{"formula": "Ni/Ni(111), single adatom at a B-type step", "xc": "transition-state theory on RPBE", "remark": "the same calculation in r2SCAN+rVV10 missed its lab check on barriers; the prefactor is assumed, and may be tenfold off", "rate per path of descending the step by exchange (25 °C) [s⁻¹]": 6.5e+07, "rate per path of descending the step by exchange (100 °C) [s⁻¹]": 5.3e+08, "rate per path of descending the step by exchange (250 °C) [s⁻¹]": 5.9e+09, "rate per path of descending the step by exchange (400 °C) [s⁻¹]": 2.2e+10}
{"formula": "bare (110) face of RuAl", "case": "F atom (in F5Mo; bonded to Mo) of reacted MoF6 (split into F5Mo (on Al and Ru) and F (on Al and Ru)), coverage 1.00 per nm²", "xc": "r2SCAN ΔSCF on r2SCAN+rVV10 geometries", "remark": "not checked against measurements; other products may be lower", "core-level F 1s binding-energy shift (relative to F bonded to Mo in gaseous MoF6, after adding the adsorbate-free surface's work function) [eV]": -4.19, "initial-state part of the F 1s shift (relative to F bonded to Mo in gaseous MoF6, after adding the adsorbate-free surface's work function) [eV]": -1.62, "final-state (screening) part of the F 1s shift (relative to F bonded to Mo in gaseous MoF6, after adding the adsorbate-free surface's work function) [eV]": -2.57}